Calculated properties

Compound	Symmetry	Case	Method	Remark	Result
BeHgS2	I-42d, tetragonal	La_Hg center, defect formation energy minimized over growth conditions	r²SCAN with HSE06 band edges	further charges may be stable	formation energy at the VBM for charge state +1 0.20 eV; formation energy at the VBM for charge state -1 4.92 eV
Hg2ZnSe3	Cc	Hg vacancy, site 4a at 0 0.08 0, in the growth that favours it most	r²SCAN+rVV10 with HSE06 band edges	further charges may be stable	formation energy at the VBM for charge state +2 1.47 eV; formation energy at the VBM for charge state 0 1.51 eV; formation energy at the VBM for charge state -2 2.04 eV